Simulation summary

Q: What does r2SCAN meta-GGA give for a Zn atom (bonded to 4 O; 2.49 Å from the defect) at interstitial H (charge -1; as a hydroxyl; nearest metals Zn at 2.0 Å, Zn at 2.3 Å, Zn at 2.5 Å, Zn at 2.5 Å and Zn at 2.8 Å) in amorphous In-Zn oxide (In:Zn = 1:5) (remark: not checked against measurements; a learned potential made the glass; it may ionize in a larger cell; metals trap two of the electrons, and in HSE06 such forms are almost never as stable as charge +1; without the cell's charged background, about 0.2 eV higher per unit of positive charge; with the core hole its sign may differ)?
A: The initial-state Zn 1s core-level shift (CLS) from the mean Zn binding energy in the defect-free film is 0.33 eV and the initial-state Zn 1s core-level shift (CLS) from the same atom's binding energy in the pristine structure is 0.39 eV.

Task: estimate the r2SCAN meta-GGA result for a Zn atom (neighbours O at 1.92, 1.92 and 2.05 Å; H at 1.63 Å; nearest metal Zn at 2.60 Å; 1.63 Å from the defect) at an O vacancy with one H 3.9 Å away (charge -1; as H on metal; the missing O was bonded to 4 Zn; the metals nearest to the vacant site are Zn at 1.6 Å, Zn at 1.8 Å, Zn at 1.9 Å, Zn at 2.1 Å and Zn at 2.9 Å) in amorphous Ga-Zn-O with Ga:Zn = 1:2 (remark: not checked against measurements; a learned potential made the glass; it may ionize in a larger cell; metals trap two of the electrons, and in HSE06 such forms are almost never as stable as charge +1; without the cell's charged background, about 0.2 eV higher per unit of positive charge; with the core hole its sign may differ).
Answer: initial-state Zn 1s core-level shift (CLS) from the mean Zn binding energy in the defect-free film 0.33 eV and initial-state Zn 1s core-level shift (CLS) from the same atom's binding energy in the pristine structure 0.12 eV

Q: What does r2SCAN meta-GGA give for a Zn atom (bonded to 4 O; 2.85 Å from the defect) at an O vacancy holding one H (charge +1; as H on metal; the missing O was bonded to 2 In and 2 Zn; nearest metals In at 1.8 Å, In at 2.1 Å, Zn at 2.4 Å, Zn at 2.7 Å and Zn at 2.9 Å) in amorphous 5:1:6 indium-gallium-zinc oxide (remark: not checked against measurements; a learned potential made the glass; includes a lasting rearrangement of the glass; without the cell's charged background, about 0.2 eV higher per unit of positive charge; with the core hole its sign may differ)?
A: The initial-state Zn 1s core-level shift (CLS) from the mean Zn binding energy in the defect-free film is 0.34 eV and the initial-state Zn 1s core-level shift (CLS) from the same atom's binding energy in the pristine structure is 0.11 eV.

Task: estimate the r2SCAN meta-GGA result for a Zn atom (bonded to 4 O; 2.57 Å from the defect) at interstitial H (charge +1; as a hydroxyl; nearest metals Zn at 2.5 Å, Zn at 2.5 Å, Zn at 2.6 Å, In at 2.7 Å and In at 3.2 Å) in amorphous In-Ga-Zn oxide (In:Ga:Zn = 2:1:3) (remark: not checked against measurements; a learned potential made the glass; includes a lasting rearrangement of the glass; without the cell's charged background, about 0.2 eV higher per unit of positive charge; with the core hole its sign may differ).
Answer: initial-state Zn 1s core-level shift (CLS) from the mean Zn binding energy in the defect-free film 0.66 eV and initial-state Zn 1s core-level shift (CLS) from the same atom's binding energy in the pristine structure 0.44 eV

Task: estimate the r2SCAN meta-GGA result for a Zn atom (bonded to 4 O and 1 H; to 5 O without the defect; 2.11 Å from the defect) at an O vacancy holding one H (charge +1; as H on metal; the missing O was bonded to 2 Ga and 1 Zn; nearest metals Ga at 1.6 Å, Zn at 2.3 Å, Ga at 2.8 Å, Ga at 2.8 Å and Ga at 3.2 Å) in amorphous Ga-Zn-O with Ga:Zn = 5:1 (remark: not checked against measurements; a learned potential made the glass; without the cell's charged background, about 0.2 eV higher per unit of positive charge; with the core hole its sign may differ).
Answer: initial-state Zn 1s core-level shift (CLS) from the mean Zn binding energy in the defect-free film 0.35 eV and initial-state Zn 1s core-level shift (CLS) from the same atom's binding energy in the pristine structure 0.56 eV

Task: estimate the r2SCAN meta-GGA result for a Zn atom (bonded to 3 O; 1.44 Å from the defect) at an O vacancy with one H 4.2 Å away (charge -1; as H on metal; the missing O was bonded to 1 Ga and 3 Zn; the metals nearest to the vacant site are Zn at 1.4 Å, Zn at 1.4 Å, Zn at 1.6 Å, Zn at 3.4 Å and Zn at 3.4 Å) in amorphous 1:3:6 indium-gallium-zinc oxide (remark: not checked against measurements; a learned potential made the glass; metals trap two of the electrons, and in HSE06 such forms are almost never as stable as charge +1; without the cell's charged background, about 0.2 eV higher per unit of positive charge; with the core hole its sign may differ).
Answer: initial-state Zn 1s core-level shift (CLS) from the mean Zn binding energy in the defect-free film 0.42 eV and initial-state Zn 1s core-level shift (CLS) from the same atom's binding energy in the pristine structure 0.14 eV

Q: What does r2SCAN meta-GGA give for a Zn atom (bonded to 4 O; 2.42 Å from the defect) at an O vacancy with one H 2.7 Å away (charge -1; as H on metal; the missing O was bonded to 4 In; the metals nearest to the vacant site are In at 1.9 Å, In at 2.3 Å, In at 2.6 Å, In at 2.7 Å and In at 2.8 Å) in amorphous 3:1:1 indium-gallium-zinc oxide (remark: not checked against measurements; a learned potential made the glass; it may ionize in a larger cell; metals trap two of the electrons, and in HSE06 such forms are almost never as stable as charge +1; without the cell's charged background, about 0.2 eV higher per unit of positive charge; with the core hole its sign may differ)?
A: The initial-state Zn 1s core-level shift (CLS) from the mean Zn binding energy in the defect-free film is -0.36 eV and the initial-state Zn 1s core-level shift (CLS) from the same atom's binding energy in the pristine structure is -0.28 eV.

Task: estimate the r2SCAN meta-GGA result for a Zn atom (bonded to 4 O; 3.47 Å from the defect) at an O vacancy with two H 4.3 Å away (charge 0; as two H on metals; the missing O was bonded to 4 In; the metals nearest to the vacant site are In at 2.2 Å, In at 2.7 Å, In at 2.7 Å, In at 2.9 Å and Zn at 3.0 Å) in amorphous In-Zn-O with In:Zn = 1:2 (remark: not checked against measurements; a learned potential made the glass; includes a lasting rearrangement of the glass; with the core hole its sign may differ).
Answer: initial-state Zn 1s core-level shift (CLS) from the mean Zn binding energy in the defect-free film 0.02 eV and initial-state Zn 1s core-level shift (CLS) from the same atom's binding energy in the pristine structure 0.03 eV

Q: What does r2SCAN meta-GGA give for a Zn atom (bonded to 4 O; 2.63 Å from the defect) at interstitial H (charge +1; as a hydroxyl; nearest metals Zn at 2.5 Å, Ga at 2.5 Å, Ga at 2.6 Å, Zn at 2.6 Å and Ga at 2.7 Å) in amorphous In-Ga-Zn oxide (In:Ga:Zn = 1:4:1) (remark: not checked against measurements; a learned potential made the glass; without the cell's charged background, about 0.2 eV higher per unit of positive charge; with the core hole its sign may differ)?
A: The initial-state Zn 1s core-level shift (CLS) from the mean Zn binding energy in the defect-free film is 0.21 eV and the initial-state Zn 1s core-level shift (CLS) from the same atom's binding energy in the pristine structure is -0.04 eV.

Task: estimate the r2SCAN meta-GGA result for a Zn atom (bonded to 4 O; 3.87 Å from the defect) at an O vacancy holding two H (charge +2; as one H on metal and a hydroxyl; the missing O was bonded to 3 In; nearest metals In at 1.9 Å, In at 2.3 Å, In at 2.7 Å, Zn at 3.3 Å and Zn at 3.4 Å) in amorphous In-Zn oxide (In:Zn = 1:1) (remark: not checked against measurements; a learned potential made the glass; includes a lasting rearrangement of the glass; without the cell's charged background, about 0.2 eV higher per unit of positive charge; with the core hole its sign may differ).
Answer: initial-state Zn 1s core-level shift (CLS) from the mean Zn binding energy in the defect-free film -0.47 eV and initial-state Zn 1s core-level shift (CLS) from the same atom's binding energy in the pristine structure -0.04 eV

Task: estimate the r2SCAN meta-GGA result for a Zn atom (bonded to 4 O; 3.66 Å from the defect) at an O vacancy holding two H (charge +2; as one H on metal and a hydroxyl; the missing O was bonded to 4 Zn; nearest metals Zn at 1.9 Å, Zn at 2.0 Å, Zn at 2.4 Å, Zn at 2.7 Å and Zn at 3.5 Å) in amorphous Ga-Zn-O with Ga:Zn = 1:5 (remark: not checked against measurements; a learned potential made the glass; without the cell's charged background, about 0.2 eV higher per unit of positive charge; with the core hole its sign may differ).
Answer: initial-state Zn 1s core-level shift (CLS) from the mean Zn binding energy in the defect-free film -0.02 eV and initial-state Zn 1s core-level shift (CLS) from the same atom's binding energy in the pristine structure 0.05 eV

Q: What does r2SCAN meta-GGA give for a Zn atom (neighbours O at 1.94, 2.00 and 2.13 Å; H at 1.54 Å; nearest metal Zn at 2.83 Å; 1.54 Å from the defect) at an O vacancy with one H 3.9 Å away (charge -1; as H on metal; the missing O was bonded to 2 Ga and 1 Zn; the metals nearest to the vacant site are Ga at 1.3 Å, Ga at 2.1 Å, In at 2.1 Å, Ga at 3.3 Å and Ga at 3.4 Å) in amorphous In-Ga-Zn oxide (In:Ga:Zn = 1:2:1) (remark: not checked against measurements; a learned potential made the glass; metals trap two of the electrons, and in HSE06 such forms are almost never as stable as charge +1; without the cell's charged background, about 0.2 eV higher per unit of positive charge; with the core hole its sign may differ)?
A: The initial-state Zn 1s core-level shift (CLS) from the mean Zn binding energy in the defect-free film is 0.57 eV and the initial-state Zn 1s core-level shift (CLS) from the same atom's binding energy in the pristine structure is 0.43 eV.